Computed values

crystal  symmetry  system  theory  remark  result
monoclinic KYSiSe2S2  P2_1, No. 4  -  hybrid DFT (HSE06)  -  energy of mixing from KYSiS4 and KYSiSe4 in the P21 structure 4.016 meV/atom
Rb3NaBe2F8  P-3m1  neutral Na interstitial, 28-atom cell, from the pure elements  hybrid DFT (HSE06)  doubtful: it includes the strain energy of another functional's geometry  formation energy 3.1 eV
Ga6Al2P3As5  Pm  neutral Al-on-P antisite (site 1 of 3), 32-atom cell  DFT (LDA)  -  largest spin moment on one atom 0.000 μB
TaV5C4  C2/m  -  MACE-MPA-0 (machine-learned potential)  -  lowest optical phonon at the zone centre (negative if imaginary) 35.71 cm⁻¹
monoclinic Mo4S7Te  Cm, No. 8  neutral Te-on-S antisite (TeS) (site 5 of 7), 24-atom simulation cell, with respect to the elemental phases  rVV10  -  formation energy 1.2 eV
tetragonal La2TiZnAs2O2  P-4m2, No. 115  -  hybrid DFT (HSE06)  -  calculated band gap 0.0 eV
orthorhombic GaAlNAs  P222_1, No. 17  -  hybrid DFT (HSE06)  -  density of states within about 0.4 eV of the Fermi level 0.115 states/eV per atom
monoclinic Hg2Zn3Se5  Cm, No. 8  Fe-for-Zn substitution (FeZn) (site 1 of 3), sublattice concentration 1/9  BEEF-vdW  -  substitution energy 1.4 eV
orthorhombic KNaPdS2  Cmc2_1, No. 36  neutral Na vacancy (VNa), 50-atom simulation cell  r2SCAN+D3(BJ)  -  net spin moment of the cell 0.979 μB; largest spin moment on one atom 0.074 μB
monoclinic Al4NAs3  C2, No. 5  neutral As vacancy (VAs) (site 2 of 2), 48-atom simulation cell  DFT (PBEsol)  -  mean outward shift of the defect site's first shell of neighbours -0.475 Å; largest shift of a host atom 1.298 Å
(11-20) trigonal TaTi2O6 surface  P-31m, No. 162  5.0 Å thin film  hybrid DFT (HSE06)  -  net magnetic moment 0.1 μB/atom
monoclinic HfZrS3Se  C2/m, No. 12  -  DFT (LDA)  -  calculated band gap 0.5 eV
(010) orthorhombic K2CdO2 surface  Pbcn, No. 60  12.3 Å thin film  DFT (r2SCAN)  -  ionization energy 3.6 eV
(010) orthorhombic K2LiInAs2 surface  Cmce, No. 64  7.8 Å thin film  DFT (PBEsol)  -  ionization energy 2.0 eV
triclinic Ba2IrBiO6  P-1, No. 2  -  HSEsol  doubtful  volume 15 Å³/atom
monoclinic Ba2LaNbO6  C2/m, No. 12  In-for-Nb substitution (InNb), sublattice concentration 1/4  DFT (r2SCAN)  -  substitution energy 8.8 eV